We ran RPBE//rev-vdW-DF2 on the reaction NO* → N* + O* on Al-terminated γ-TiAl(110) (remark: no saddle was found on the path) and found that its ΔE_max of the proposed path vs. adsorbed reactant is 0.00 eV.
We ran r2SCAN+rVV10 on CF4 on α-quartz SiO2(0001) with 9.7 geminal silanols per nm² (coverage 0.70 × 10¹⁴ cm⁻², molecular state) and found that its deformation energy of the surface is 0.00 eV, its ΔE_def of the adsorbate is 0.00 eV, its interaction energy of adsorbate and substrate frozen in their adsorbed geometries is -0.24 eV, its E_ads,nl (nonlocal dispersion part of the adsorption energy) is -0.15 eV, its adsorption-induced change in zero-point energy is 0.01 eV and its highest normal-mode wavenumber of the adsorbate in the harmonic approximation is 1247 cm-1.
When Pca2₁ ZrO2 with 6.25% Gd on cation sites, compensated by vacancies on 1.56% of O sites ((001) growth plane, -1% biaxial strain, disorder represented by a single quasi-random Zr30Gd2O63 supercell) is calculated with r2SCAN+rVV10 (remark: not checked against measurements), the average clamped static dielectric constant is 26.6, the out-of-plane static dielectric constant at fixed strain is 33.2, the one third of the trace of the optical dielectric tensor is 4.98, the static dielectric constant along the long a axis at fixed strain is 20.6, the constant-strain static dielectric constant, b-axis component is 26.0 and the κ along the polar axis c (static, fixed strain) is 33.2.
We ran ωB97M-V//r2SCAN+rVV10 on C2H2 adsorbed on the clean anatase TiO2(101) surface (coverage 0.86 × 10¹⁴ cm⁻², molecular state) and found that its E_ads (negative for stable adsorption) is -0.60 eV.
When an isolated pair of neutral Ti and Sb atoms (lowest electronic state found, classical scattering by the repulsive part of the potential, by centre-of-mass energy) is calculated with scalar-relativistic r2SCAN (remark: not checked against measurements), the cross section for momentum transfer at an energy of 100 eV is 4.67 Å², the cross section for momentum transfer at an energy of 300 eV is 2.83 Å², the cross section for momentum transfer at an energy of 1000 eV is 1.45 Å² and the cross section for momentum transfer at an energy of 3000 eV is 0.742 Å².
We ran a collision-limit estimate on r2SCAN-D4//PBE0-D3(BJ) on the gas-phase reaction Zn(OEt)2 → Zn(OEt) + OEt (remark: not checked against measurements) and found that its upper-limit estimate of log10(k∞ / s⁻¹) at T = 200 °C is -16.0, its upper-limit estimate of log10(k∞ / s⁻¹) at T = 300 °C is -9.7 and its upper-limit estimate of log10(k∞ / s⁻¹) at T = 400 °C is -5.2.
When a complex of an O-for-N substitution and a Mg-for-Si substitution in beta-silicon nitride (charge 0, spin 1/2, on the N site with 3 Si at a mean 1.74 Å, about C1 symmetry, nucleus: Mg with 3 N at 1.91 to 2.00 Å and 1 O at 1.96 Å, part of the defect, 2.0 Å from the atom with the most spin) is calculated with r2SCAN on HSE06 geometries, the Voronoi spin population of the atom is -0.002 electrons.
We ran PBE0-D3(BJ)/SMD//B3LYP-D4 on Ga-N bond breaking by HCl(aq) in GaN modeled as a GaCl2(H2O)-NH2 cluster (via initial addition of the incoming ligand to the metal, 1 M etchant as a preformed complex, 3 added explicit waters) (remark: this method missed its lab check; the change with temperature is unreliable; the metal has fewer neighbors than in many solids, so may react far more easily than its film; the metal may hold too few waters; ωB97M-V's barriers on metals are below measured ones) and found that its per-bond log10 TST rate (rate in s⁻¹) for 1 M preassociated etchant at T = 80 °C is 5.3.